At the r²SCAN ΔSCF on HSE06 geometries level, a Ge atom (bonded to 3 Ge at 2.50 to 2.54 Å; 0.0 Å from the defect's centre; 0.2 Å into the Ge from the interface) at a Ge dangling bond (backed by three Ge) (charge -1; 0.2 Å into the Ge from the interface) in a stack of HfO2 on (001)-oriented Ge (remark: atoms' shifts narrowly missed their lab check; one small model of the interface; includes a wider rearrangement of the stack) shows a Ge 2p BE shift vs. the same atom without the defect of -0.82 eV.

According to PBEsol ΔSCF on r²SCAN geometries, Hf_Ge in α-quartz germanium dioxide (charge 0, atom: Ge with 4 O at 1.73 to 1.76 Å, 3.3 Å from the defect) (remark: such values missed their lab check) has a Ge 2p core-level binding energy shift from the defect-free crystal of -0.18 eV.

At the PBEsol ΔSCF on r²SCAN geometries level, a Ge_Al-Ga_Al pair in w-aluminum nitride (charge +1, atom: Ge with 4 N at 1.87 to 1.88 Å, part of the defect) (remark: such values missed their lab check) shows a Ge 2p XPS chemical shift vs. Ge on the Al site (q = +1) of -0.03 eV.

At the PBEsol ΔSCF on HSE06 geometries level, a Ge atom (bonded to 1 O at 1.80 Å and 2 Ge at 2.59 to 2.62 Å; 0.0 Å from the defect's centre; 0.3 Å into the Ge from the interface) at a Ge dangling bond (backed by two Ge and one O) (charge -1; 0.3 Å into the Ge from the interface) in a stack of GeO2 on (001)-oriented Ge (remark: atoms' shifts narrowly missed their lab check; one small model of the interface) shows a Ge 2p XPS chemical shift from the mean binding energy inside the defect-free germanium of -0.54 eV, a Ge 2p core-level shift in the initial-state approximation, relative to the average for atoms inside the germanium in the absence of the defect of -0.97 eV and a ΔBE(Ge 2p), final-state term, w.r.t. mean line inside defect-free Ge of 0.43 eV.

According to r²SCAN ΔSCF on HSE06 geometries, a Ge atom (bonded to 2 Si at 2.40 to 2.41 Å and 1 Ge at 2.58 Å; 2.1 Å from the defect's centre; 2.2 Å into the Si0.5Ge0.5 from the interface) at a Ge vacancy (charge 0; 0.7 Å into the Si0.5Ge0.5 from the interface) in a stack of pseudomorphic Si0.5Ge0.5 on Si(001) (remark: atoms' shifts narrowly missed their lab check; one small model of the interface; includes a wider rearrangement of the stack; atoms move off their sites) has a Ge 2p BE shift vs. the same atom without the defect of -0.18 eV.